Computed values

Compound	Symmetry	Method	Imaginary dielectric function ε_2 (interband only) at 3 eV	Imaginary dielectric function ε_2 (interband only) at 5 eV
Y2Fe2RhIr2B4	Fmmm	r2SCAN meta-GGA	13	8.9